Calculated properties

crystal	system	method	remark	result
otherwise saturated Cl/Si(001)-(2×1) surface	reaction BCl3(g) → BCl2* + Cl* (dissociative adsorption) at the two atoms of one dimer (bare Si and bare Si), slab area 2.36 nm² per cell	r²SCAN+rVV10	not checked against measurements	ΔE_ads of the pre-reaction complex (negative when bound) -0.32 eV; reaction energy relative to the separated reactants -2.28 eV
otherwise hydrogen-terminated silicon (001)-(2×1) with one antimony atom in the nearest equivalent top site not bonded to the reaction site	reaction Si2H6(g) → SiH3* + SiH3* (dissociative adsorption) at the two atoms of one dimer (bare Si and bare Si), Sb not H-terminated, 2.36 nm² slab cell	rev-vdW-DF2//r²SCAN+rVV10	not checked against measurements	adsorption energy of the reactant before it reacts (negative values mean binding) -0.46 eV; reaction energy relative to the separated reactants -2.51 eV
Cl-terminated Ge(110)	reaction GeH4(g) + Cl* → GeH3* + HCl(g) (exchange with a surface group; the two bonds swap partners) at a surface Ge atom, periodic surface cell, 1.36 nm²	ωB97M-V//r²SCAN+rVV10 with a CCSD(T) cluster correction	not checked against measurements; includes the strain of a crowded layer	adsorption energy of the reactant before it reacts (negative values mean binding) -0.21 eV; energy of reaction between isolated reactants and isolated products -0.16 eV
amorphous SiO2 with a free OH density of 1.4 nm⁻²	etch step (*O)SiF3 + HF(g) → *OH + SiF4(g) (HF breaking the last Si-O back bond; once the site has reacted with 2 HF), initial d(Si-F) = 1.56, 1.57, 1.58 Å and d(Si-O) = 1.59 Å at the reacting Si, 1.59 Å bond broken, cell area 1.45 nm²	RPBE//r²SCAN+rVV10	not checked against measurements; one patch of a glass that a learned potential made; one site of one small amorphous model; the surface is metastable, as it has a lower form	ΔE_ads prior to reaction (< 0 when bound) 0.04 eV; E(separated products) − E(separated reactants) -0.30 eV; energy of the separated products relative to the separated reactants for the best site found -0.47 eV; ΔE (separated reactants → adsorbed products) 0.08 eV; energy required to desorb the volatile reaction product -0.38 eV
H-terminated Si0.5Ge0.5(100)-(2×1) surface with one H per dimer atom	etch step (*Ge)(*GeH)(*Si)SiH + HCl(g) → (*Ge)(*Si)SiHCl + *GeH2 (HCl breaking the Si-Ge dimer bond), bonded neighbors of one Si in the initial state: H (1.49 Å), Si (2.36 Å), Ge (2.40 Å), Ge (2.45 Å), lateral cell area 1.22 nm²	RPBE//r²SCAN+rVV10	not checked against measurements; one random arrangement of the alloy	ΔE_ads before reaction (negative if bound) 0.08 eV; reaction energy from the separated reactants to the product -0.38 eV
AlN(10-10), with one NH2 on each top Al and one H on each top N	reaction N-AlMe(OiPr)* + NH3 → N-Al(NH2)(OiPr)* + CH4 (co-reactant's ligand exchange; following N-H* + AlMe2(OiPr) → N-AlMe(OiPr)* + CH4; the grafted Al is bonded to one N and one NH2 of the surface), 0.93 nm² cell	HSE06-D3(BJ)//r²SCAN+rVV10	not checked against measurements	adsorption energy of the reactant before it reacts (negative values mean binding) -0.42 eV; energy of reaction between isolated reactants and isolated products -0.26 eV; overall reaction energy at the best site found, separated reactants to separated products -1.05 eV; ΔE_rxn from the separated reactants to the adsorbed products, prior to desorption -0.52 eV; energy needed to release the adsorbed product into the gas phase 0.25 eV
bare monoclinic HfO2(-111)	etch step CCl4(g) → CCl3 (near the surface, with no covalent bond to it) + Cl (on 1 Hf), where the CCl3 is held as a cation (CCl4 breaking its C-Cl bond), 1.31 nm² cell	rev-vdW-DF2//r²SCAN+rVV10	not checked against measurements	ΔE_ads before reaction (negative if bound) -0.66 eV; reaction energy from the separated reactants to the product 0.20 eV
bare a-InGaZnO4	etch step *ZnCl + HCl(g) → *ZnCl-Cl + H (on 1 O) (HCl splitting its H-Cl bond; once the site has reacted with 1 HCl), at a site with one Zn that starts bonded to O at 1.96, O at 1.97, O at 2.05 and Cl at 2.30 Å, 1.16 nm² cell	HSE06-D3(BJ)//r²SCAN+rVV10	not checked against measurements; one patch of a glass that a learned potential made; the reference surface relaxed to a lower form	ΔE_ads prior to reaction (< 0 when bound) -0.43 eV; reaction energy from separated reactants to product -0.98 eV
amorphous Si3N4 with 4.3 NH2 and 4.3 NH per nm²	etch step (*N)3SiF + H2O(g) → (*N)2SiF(OH) + *NH (H2O breaking the Si-N back bond), at the Si that starts bonded to F at 1.61, N at 1.74, N at 1.74 and N at 1.75 Å, whose 1.74 Å bond breaks, 1.16 nm² cell	RPBE//r²SCAN+rVV10	not checked against measurements; one patch of a glass that a learned potential made; one site of one small amorphous model; the surface is metastable, as it has a lower form	ΔE_ads prior to reaction (< 0 when bound) -0.18 eV
InP(110) (clean surface)	reaction AsH2C(CH3)3(g) → AsHC(CH3)3* + H* (dissociative adsorption; AsHC(CH3)3 goes to the In atom and H to the P atom) at two top atoms that surface each other across a trough (bare In and bare P), slab area 1.47 nm² per cell	r²SCAN+rVV10	not checked against measurements	ΔE_ads of the pre-reaction complex (negative when bound) -1.01 eV; reaction energy relative to the separated reactants -0.84 eV
unpassivated Ir(111) surface	reaction N2H4 → NHNH2* + H* (dissociative adsorption), periodic surface cell, 1.02 nm²	r²SCAN+rVV10	not checked against measurements	adsorption energy of the reactant before it reacts (negative values mean binding) -1.85 eV; reaction energy relative to the separated reactants -1.73 eV; energy of the product at the best site found, relative to the separated reactants -2.16 eV
hydroxylated wurtzite ZnO(0001) surface with a bridging OH density of 5.6 nm⁻²	reaction O-H* + GaMe3 → O-GaMe2* + CH4 (first ligand exchange), periodic surface cell, 1.08 nm²	rev-vdW-DF2//r²SCAN+rVV10	not checked against measurements; a more strongly bound state lies off this path; the polar slab has an unscreened field	adsorption energy of the reactant before it reacts (negative values mean binding) -1.15 eV
clean Si(001)-(2×1) with a single subsurface P dopant atom just under the site	reaction AsH3(g) → AsH2* + H* (dissociative adsorption) at the two atoms of one dimer (bare Si and bare Si), periodic surface cell, 2.36 nm²	RPBE//r²SCAN+rVV10	not checked against measurements; the adsorbed state is at another site	adsorption energy of the reactant before it reacts (negative values mean binding) -0.42 eV
bare anatase TiO2(101)	etch step *Ti + *OH + HF(g) → *Ti-F + H2O(g) (HF turning OH into H2O; once the site has reacted with 1 HF), 1.16 nm² cell	RPBE//r²SCAN+rVV10	not checked against measurements	ΔE_ads before reaction (negative if bound) -0.22 eV; E_rxn, isolated reactants to isolated products -0.28 eV; ΔE_rxn (separated reactants → adsorbed products, before desorption) -0.46 eV
hydroxylated α-Al2O3 substrate, (0001) face, bridging OH site density 15.3 nm⁻²	reaction O-H* + SiH2(NHtBu)2 → O-SiH2(NHtBu)* + tBuNH2 (first ligand exchange), periodic surface cell, 1.37 nm²	ωB97M-V//r²SCAN+rVV10	not checked against measurements	adsorption energy of the reactant before it reacts (negative values mean binding) -1.16 eV; energy of reaction between isolated reactants and isolated products -0.74 eV; overall reaction energy at the best site found, separated reactants to separated products -1.08 eV; ΔE_rxn from the separated reactants to the adsorbed products, prior to desorption -1.40 eV; energy needed to release the adsorbed product into the gas phase 0.66 eV
Mo(110), with half a layer of O in threefold hollows (2×1)	reaction H2 → H* + H* (dissociative adsorption), 1.12 nm² cell	RPBE//r²SCAN+rVV10	not checked against measurements	adsorption energy of the reactant before it reacts (negative values mean binding) 0.23 eV; reaction energy relative to the separated reactants -0.47 eV